Simulation summary

SOGGA predicts that Co substituting for Ge in TaGe2 (space group P3212) (1 in 18) has a density of states within about 0.4 eV of the Fermi level of 0.405 states/eV per atom, a spin polarisation near the Fermi level of -16.25 %, a net spin moment of the cell of 1.179 μB and a largest spin moment on one atom of 1.041 μB.
rev-vdW-DF2 gives a neutral La vacancy in CaLaIr (space group Pnma, #62) (24-atom supercell) a density of states within about 0.4 eV of the Fermi level of 0.618 states/eV per atom.
rev-vdW-DF2 gives a Ba dopant on a Mg site (12-fold site) in magnesium silicide (Mg$_2$Si) (space group Pnma, #62) (substituted fraction x = 1/16) a density of states within about 0.4 eV of the Fermi level of 0.247 states/eV per atom.
r²SCAN gives a Ga dopant on a Si site in Mn$_2$Co$_3$Si (space group Cmmm, #65) (substituted fraction x = 1/6) a density of states within about 0.4 eV of the Fermi level of 0.643 states/eV per atom, a spin polarisation near the Fermi level of 38.53 %, a net spin moment of the cell of 54.38 μB and a largest spin moment on one atom of 3.330 μB.
WC gives Hf substituting for Sc in ScRhGe (space group Pnma) (1 in 8) a density of states within about 0.4 eV of the Fermi level of 0.510 states/eV per atom.
r²SCAN gives a neutral H interstitial in Ca2Cu2AsSb (space group P-6m2) (24-atom cell) (remark: doubtful: the average over energy may be far from the value at the Fermi level itself, and can even change the other way) a density of states within about 0.4 eV of the Fermi level of 0.138 states/eV per atom.
r2SCAN+rVV10+SOC gives Zr$_2$PtNi$_2$ (space group P4/mbm, #127) a density of states within about 0.4 eV of the Fermi level of 0.640 states/eV per atom.
r²SCAN predicts that a Mn dopant on a Ni site (next to 6 Fe and 6 Ni) in Fe$_2$Ni$_7$ (space group P$\bar{3}$1m, #162) (substituted fraction x = 1/21) has a density of states within about 0.4 eV of the Fermi level of 0.882 states/eV per atom, a spin polarisation near the Fermi level of -66.57 %, a net spin moment of the cell of 34.84 μB and a largest spin moment on one atom of 3.471 μB.
optPBE-vdW predicts that GeSi$_6$C (space group R3m, #160) has a density of states within about 0.4 eV of the Fermi level of 0.052 states/eV per atom.
r2SCAN+rVV10 predicts that a neutral Zn vacancy (site 1 of 4) in YPd$_4$Zn$_8$ (space group C2/m, #12) (26-atom supercell) has a density of states within about 0.4 eV of the Fermi level of 0.411 states/eV per atom.
vdW-DF-cx gives a neutral Ru vacancy in RuCuZn$_2$ (space group P4/mmm, #123) (32-atom supercell) a density of states within about 0.4 eV of the Fermi level of 0.387 states/eV per atom.
r2SCAN+rVV10 predicts that Ti$_9$Sc$_2$Al$_{25}$ (space group C2, #5) (far configuration) has a density of states within about 0.4 eV of the Fermi level of 0.528 states/eV per atom.
r²SCAN predicts that Ta substituting for Fe in L12 Fe3Pt (space group Pm-3m) (1 in 24) (remark: doubtful: the cells may differ in a second way, such as a distortion that only some of them made, so their differences needn't come from the stated change) has a density of states within about 0.4 eV of the Fermi level of 0.748 states/eV per atom, a spin polarisation near the Fermi level of -69.97 %, a net spin moment of the cell of 69.31 μB and a largest spin moment on one atom of 3.238 μB.
HISS predicts that BaIrP (space group P2$_1$3, #198) has a density of states within about 0.4 eV of the Fermi level of 0.238 states/eV per atom.
AM05 gives a P dopant on a C site in Mg$_2$Rh$_6$C (space group Fm$\bar{3}$m, #225) (substituted fraction x = 1/4) a density of states within about 0.4 eV of the Fermi level of 0.817 states/eV per atom.
HSE06 predicts that Ba$_3$InO (space group R$\bar{3}$m, #166) has a density of states within about 0.4 eV of the Fermi level of 0.690 states/eV per atom.
r2SCAN+rVV10 predicts that barium iridate (BaIrO$_3$) (space group C2/c, #15) has a density of states within about 0.4 eV of the Fermi level of 0.580 states/eV per atom.
OFR2 predicts that Hf9BiSi5 (space group Cmmm) (close pair) has a density of states within about 0.4 eV of the Fermi level of 0.605 states/eV per atom.
PBEsol gives Sb substituting for Nb in NbRh3 (space group Pm-3m) (25% Sb) a density of states within about 0.4 eV of the Fermi level of 0.694 states/eV per atom.
AM05 gives Ge substituting for Ni (site 4 of 4) in MnFe8Co3Ni4 (space group P4mm) (25% Ge) (remark: doubtful) a density of states within about 0.4 eV of the Fermi level of 1.084 states/eV per atom, a spin polarisation near the Fermi level of -16.80 %, a net spin moment of the cell of 21.83 μB and a largest spin moment on one atom of 2.597 μB.
rSCAN gives Ba$_4$Mg$_4$Pb$_3$Ge (space group I4mm, #107) a density of states within about 0.4 eV of the Fermi level of 0.169 states/eV per atom.
rVV10 predicts that a neutral S vacancy (site 3 of 5) in Hf5S5Se3Te2 (space group Cm) (30-atom cell) has a density of states within about 0.4 eV of the Fermi level of 0.395 states/eV per atom.
LDA gives a neutral vacant Al site in UPd₂Al₃ (space group P6/mmm) (36-atom supercell) (remark: not the ground state) a density of states within about 0.4 eV of the Fermi level of 1.458 states/eV per atom, a spin polarisation near the Fermi level of 58.35 %, a net spin moment of the cell of 11.52 μB and a largest spin moment on one atom of 1.793 μB.
r2SCAN+D3(BJ)-ATM predicts that dihafnium silicide (Hf$_2$Si) (space group I4/mcm, #140) has a density of states within about 0.4 eV of the Fermi level of 0.390 states/eV per atom.
r2SCAN+rVV10 predicts that a neutral O vacancy (6-fold site) in Mg$_6$AlO$_8$ (space group Fm$\bar{3}$m, #225) (60-atom supercell) has a density of states within about 0.4 eV of the Fermi level of 0.499 states/eV per atom.
LDA gives MnFePd2Ni4 (space group Pm) a density of states within about 0.4 eV of the Fermi level of 0.993 states/eV per atom, a spin polarisation near the Fermi level of -14.82 % and a largest spin moment on one atom of 3.463 μB.
HSE06 gives a Mo dopant on a Ge site in Hf$_3$Ge$_2$ (space group P4/mbm, #127) (substituted fraction x = 1/12) a density of states within about 0.4 eV of the Fermi level of 0.462 states/eV per atom.
HSE06 predicts that a neutral Al vacancy in AlNbCN (space group P3m1, #156) (36-atom supercell) has a density of states within about 0.4 eV of the Fermi level of 0.222 states/eV per atom.
BLYP predicts that Sn$_3$CdS$_4$ (space group Pm$\bar{3}$m, #221) has a density of states within about 0.4 eV of the Fermi level of 0.158 states/eV per atom.
SOGGA predicts that C15 TiCo2 (space group Fd-3m) has a density of states within about 0.4 eV of the Fermi level of 1.380 states/eV per atom.
PBEsol gives a neutral Hf interstitial in Hf4GaAsN2 (space group P-6m2) (32-atom cell) a density of states within about 0.4 eV of the Fermi level of 0.369 states/eV per atom.
HSE12s gives a P dopant on a Se site (site 7 of 7) in HfZr$_4$Se$_7$Te$_3$ (space group P3m1, #156) (substituted fraction x = 1/21) a density of states within about 0.4 eV of the Fermi level of 0.143 states/eV per atom.